DFT results

1. ordered AlGeTe0.75S0.25 (Pm, #6), on the lattice of Ga4Ge4Te3S: HSE06+D3(BJ) theoretical E_g (direct) 1.249 eV
2. LaIn2BiSe4 (P2/m, #10), +2.4% biaxial strain in the (010) plane: AM05 theoretical E_g (direct) 0.802 eV
3. Pt2NiAl3 (P-4m2, #115): r2SCAN theoretical band gap 0.00 eV
4. SnB2VO6 (R-3, #148), -1.6% uniaxial strain along [0001]: HSE06 largest on-site spin moment 0.999 Bohr magnetons, energy relative to the unstrained structure 0.914 meV atom⁻¹, stress along the uniaxial loading direction (positive for tension) -1.418 GPa
5. MoPt3Cu2 (P4/mmm, #123), -1% biaxial strain in the (001) plane: r²SCAN-L energy relative to the unstrained structure 2.504 meV atom⁻¹, average in-plane stress (σ_xx + σ_yy)/2 (tensile > 0) -2.706 GPa
6. RbY2TlSe4 (P-6m2, #187): HSE06 electron effective mass 0.68 m_0
7. Be4FeSn (F-43m, #216): RPA@r²SCAN E_f -0.01 eV/atom
8. SrLa2PbO6 (R-3, #148): MACE-MPA-0 (machine-learned potential) minimum optical phonon frequency ω_min at the Γ point (imaginary modes negative) 104.3 1/cm